DFT results

* Cu₄Te₅O₁₂Cl₄ [P4/n, No. 85]: r2SCAN+U formation energy from the elements -1.03 eV per atom
* NiGaAl [Pnma]: r²SCAN formation energy from the elements -0.42 eV per atom
* Rb2SrPaSe4 [P2/m]: r2SCAN+rVV10 formation energy from the elements -1.82 eV per atom
* La2Rh3AgSn4 [P-4m2]: r²SCAN formation energy from the elements -0.71 eV per atom
* Na₆CaBr₈ [Fm3̄m, No. 225]: r2SCAN+rVV10 formation energy from the elements -1.90 eV per atom
* K₃InF₄ [Pmn2₁, No. 31]: r²SCAN formation energy from the elements -2.64 eV per atom
* HoMn₆Sn₆ [P6/mmm, No. 191]: r²SCAN formation energy from the elements -0.19 eV per atom
* Sc₂Rh₅SnB₂ [P4/mbm, No. 127]: r²SCAN formation energy from the elements -0.90 eV per atom
* TlCuAmSe3 [Cmcm]: r2SCAN+rVV10 formation energy from the elements -0.95 eV per atom
* BiOSe [I4/mmm, No. 139]: r²SCAN formation energy from the elements -0.83 eV per atom
* Co2TaTe6 [C2/m]: r2SCAN+rVV10 formation energy from the elements -0.23 eV per atom
* CmIr₂ [Fd3̄m, No. 227]: r²SCAN formation energy from the elements -0.77 eV per atom
* RbBaBiO4 [I4mm]: r²SCAN formation energy from the elements -1.82 eV per atom
* Sr₂RhPaO₆ [Fm3̄m, No. 225]: r²SCAN formation energy from the elements -2.87 eV per atom
* CeGaSn₂Cl₈ [P1̄, No. 2]: r2SCAN+U formation energy from the elements -1.54 eV per atom
* RbEu₃F₁₀ [Fm3̄m, No. 225]: r²SCAN formation energy from the elements -3.87 eV per atom
* Ba6MgIn3 [P21/m]: r²SCAN formation energy from the elements -0.34 eV per atom
* K₂TlGa₃I₆ [C2/m, No. 12]: r2SCAN+rVV10 formation energy from the elements -0.80 eV per atom
* Cs2RbV3F12 [P-1]: r2SCAN+U formation energy from the elements -3.23 eV per atom
* Sc₃Ni₂ [P3̄m1, No. 164]: r²SCAN formation energy from the elements -0.34 eV per atom
* Ru₃Ir₇ [C2/m, No. 12]: r²SCAN formation energy from the elements -0.04 eV per atom
* K₆NbTlAs₄ [Pnma, No. 62]: r2SCAN+rVV10 formation energy from the elements -0.63 eV per atom
* ZnInGaTe2S2 [C2]: r2SCAN+rVV10 formation energy from the elements -0.62 eV per atom
* La₇GeP₅ [Cmcm, No. 63]: r2SCAN+rVV10 formation energy from the elements -1.59 eV per atom
* KInSe [Cmcm, No. 63]: r2SCAN+rVV10 formation energy from the elements -0.98 eV per atom
* Li4Sc3PuS8 [R-3m]: r²SCAN formation energy from the elements -1.98 eV per atom
* Y₄CoB₁₄ [P4/mnc, No. 128]: r²SCAN formation energy from the elements -0.67 eV per atom
* InSn4As5 [R3m]: r2SCAN+rVV10 formation energy from the elements -0.04 eV per atom
* Nb6CoAl2 [P-62m]: r²SCAN formation energy from the elements -0.18 eV per atom
* TlLuP₂S₆ [P2₁, No. 4]: r²SCAN formation energy from the elements -0.89 eV per atom
* YMg11Pd [C2/m]: r²SCAN formation energy from the elements -0.15 eV per atom
* KNa₃Rh₂O₆ [C2/m, No. 12]: r²SCAN formation energy from the elements -1.35 eV per atom